First-principles data

Crystal & System & Functional & Remark & Energy per unit length of a shear soliton (FK model) [eV/nm] & Tensile domain-wall energy per unit length in the FK model [eV/nm] & Tensile domain wall width (Frenkel-Kontorova model) [nm] \\
\hline
R-type BN bilayer whose stacking order changes from Ab Bc to Ab Ca as one layer slides over the other & -1% in-plane biaxial strain, sites labeled bottom to top, uppercase for anions and lowercase for cations & r2SCAN+rVV10 & not checked against measurements & 0.747 & 1.211 & 11.24 \\
AP-stacked bilayer ZrSe$_{2}$ along the sliding path from AbC AcB to AbC BaC & 2 GPa pressure applied perpendicular to the layers, first letter is the lowest site, anion sites in capitals & LDA & not checked against measurements; rough, as the gap is nearly or fully closed & 0.840 & 1.321 & 5.07 \\
AP-stacked bilayer SnS$_{2}$ along the sliding path from AbC AcB to AbC BaC & -2% in-plane biaxial strain, sites labeled bottom to top, uppercase for anions and lowercase for cations & LDA & not checked against measurements & 0.825 & 1.364 & 5.86 \\
an antiparallel bilayer of PtS2 sliding from AbC AcB to AbC BaC stacking & at -4% biaxial strain, sites lettered from the bottom, anions in capitals & LDA & not checked against measurements & 0.869 & 1.547 & 4.84 \\
two-layer H-MoTe$_{2}$ slab in parallel orientation shearing from AbA-BcB to AbA-CaC stacking order & 0.5 GPa pressure applied perpendicular to the layers, first letter is the lowest site, anion sites in capitals & LDA & not checked against measurements & 1.156 & 1.839 & 4.41 \\
parallel MoS$_{2}$ bilayer whose stacking order changes from AbA BcB to AbA CaC as one layer slides over the other & +1% in-plane biaxial strain, sites labeled bottom to top, uppercase for anions and lowercase for cations & LDA & not checked against measurements & 1.083 & 1.749 & 5.44 \\
parallel WS$_{2}$ bilayer whose stacking order changes from AbA BcB to AbA CaC as one layer slides over the other & 8 GPa pressure applied perpendicular to the layers, first letter is the lowest site, anion sites in capitals & LDA & not checked against measurements & 2.109 & 3.341 & 3.20 \\
AP-stacked bilayer PtSe$_{2}$ along the sliding path from AbC AcB to AbC BaC & +4% in-plane biaxial strain, sites labeled bottom to top, uppercase for anions and lowercase for cations & optB86b-vdW & not checked against measurements; sensitive to the choice of valence shells & 0.992 & 1.541 & 4.26 \\
parallel-stacked bilayer InSe switched from AbbA BccB to AbbA CaaC by interlayer sliding & 0.5 GPa pressure applied perpendicular to the layers, first letter is the lowest site, anion sites in capitals & r2SCAN+rVV10 & not checked against measurements & 0.745 & 1.253 & 5.30 \\
a bilayer of α-In2Se3-type Ga2S3 (fourfold side up) on α-In2Se3-type Ga2S3 (fourfold side down) sliding from AbBcA BaCcB to AbBcA CbAaC stacking & sites lettered from the bottom, anions in capitals & LDA & not checked against measurements & 0.759 & 1.358 & 7.27 \\
parallel-stacked bilayer GaS switched from AbbA BccB to AbbA CaaC by interlayer sliding & stacking listed bottom to top, anions in uppercase & r2SCAN+rVV10 & not checked against measurements & 0.723 & 1.169 & 7.36 \\
parallel WSe$_{2}$ bilayer whose stacking order changes from AbA BcB to AbA CaC as one layer slides over the other & -2% in-plane biaxial strain, sites labeled bottom to top, uppercase for anions and lowercase for cations & rev-vdW-DF2 & not checked against measurements; sensitive to the choice of valence shells & 0.981 & 1.529 & 6.95 \\
parallel MoSe$_{2}$ bilayer whose stacking order changes from AbA BcB to AbA CaC as one layer slides over the other & 0.5 GPa pressure applied perpendicular to the layers, first letter is the lowest site, anion sites in capitals & optB86b-vdW & not checked against measurements; sensitive to the choice of valence shells & 0.995 & 1.590 & 5.51 \\
bilayer of MoSSe (S-Mo-Se from the bottom) on MoSSe (Se-Mo-S from the bottom) sliding from AbA BcB to AbA CaC stacking & stacking listed bottom to top, anions in uppercase & optB86b-vdW & not checked against measurements; sensitive to the choice of valence shells & 0.947 & 1.521 & 6.06 \\
an antiparallel bilayer of SnSe2 sliding from AbC AcB to AbC BaC stacking & at +2% biaxial strain, sites lettered from the bottom, anions in capitals & optB86b-vdW & not checked against measurements; sensitive to the choice of valence shells & 0.822 & 1.312 & 4.27 \\